* Au<sub>2</sub>CuClBr<sub>2</sub> [P3m1, no. 156]: GGA-PBE heat of formation 0.05 eV/atom
* AlBiO<sub>4</sub> [P-42<sub>1</sub>m, no. 113], using the AlNbO<sub>4</sub> cell parameters: HSE theoretical direct band gap 2.534 eV
* Fe3Rh2Co3Ga2 [P4mm]: MACE-MPA-0 (machine-learned potential) atomic volume 12.6 Å³ per atom
* TiTa<sub>2</sub>NbC<sub>4</sub> [Cmmm, no. 65], +1.6% biaxial strain in (001), no Poisson relaxation: MACE-MPA-0 (machine-learned potential) strain energy per atom 13.49 meV atom⁻¹, ⟨σ<sub>∥</sub>⟩ (tension positive) 11.82 GPa
* Zr<sub>3</sub>Ag<sub>4</sub>Ge<sub>2</sub> [P-62m, no. 189]: r²SCAN (remark: doubtful: it includes the strain energy of another functional's geometry) heat of formation -0.36 eV/atom
* W2SeTe3 [P3m1]: PBE+D3(BJ) (remark: doubtful) ⟨ε<sub>∞</sub>⟩ 16.07, zero-frequency electronic refractive index (directional average) 4.009
* CdHgZr<sub>2</sub>S<sub>6</sub> [R32, no. 155], +1.6% (0001) biaxial strain: GGA-PBEsol (remark: doubtful) harmonic average of the effective mass of holes over crystal directions 0.376 m₀
* SiTeO4 [Cmmm], at 5 GPa: GGA-PBE cell parameter a 6.659 angstrom, cell parameter along the b axis 6.682 angstrom, c-axis length 2.956 angstrom, calculated density 5.547 g/cm^3, ⟨d<sub>NN</sub>⟩ 1.866 angstrom, smallest first-neighbour distance of oxygen 1.768 angstrom
* CoNi4Si10 [C2/m], +3% uniaxial strain along [010], other dimensions held: GGA-PBE theoretical VBM–CBM gap 0.00 eV
* SbI<sub>3</sub>Cl<sub>8</sub> [P-1, no. 2], under uniaxial strain of +1% in the [100] direction: PBE+D3 strain energy per atom 0.064 meV atom⁻¹, σ (uniaxial, tension positive) 0.084 GPa
* PbGeO<sub>3</sub> [R32, no. 155]: PBE+D3(BJ) harmonic average of the effective mass of holes over crystal directions 0.795 m₀
* ordered Cd<sub>0.5</sub>Hg<sub>0.5</sub>Te [P3m1, no. 156], +0.5% (0001) biaxial strain: GGA-PBEsol cell parameter a 4.619 angstrom, c-axis length 7.504 angstrom, calculated density 6.805 g/cm^3, ⟨d<sub>NN</sub>⟩ 2.823 angstrom, smallest first-neighbour distance of cadmium 2.820 angstrom, largest Cd–ligand distance in the first coordination shell 2.825 angstrom